Simulation summary

hydroxylated monoclinic HfO2(-111), with 2.3 terminal OH and 2.3 bridging OH per nm², surface Hf atom (bonded to 6 O, and to Se of the adsorbate; 1.7 Å below the adsorbate-free surface's top heavy atom) beside reacted H2Se (split into HSe (on Hf) and H (on O)), coverage 0.76 per nm² | PBEsol ΔSCF on r2SCAN+rVV10 geometries (remark: its lab check passed, but had no case like this; other products may be lower; less sure for a transition metal in a compound) | hafnium 4f7/2 core-electron binding energy shift (ΔCEBE) from the same level in the substrate: -0.03 eV
α-cristobalite SiO2 (101) with silanol number αOH = 4.9 nm⁻² (single silanols), Hf atom (in HHfI2S; bonded to S and 2 I, and to 2 O of the surface) of the adsorbed product of the step O-HfI3* + H2S → O-HfI2(SH)* + HI (earlier: HfI4 binds at O-H and loses I as HI), adsorption density 0.61 nm⁻² | HSE06 ΔSCF on r2SCAN+rVV10 geometries (remark: not checked against measurements; the product may have lower forms; less sure for a transition metal in a compound) | ΔEB(Hf 4f7/2) relative to Hf bound to 4 I in HfI4(g): -0.57 eV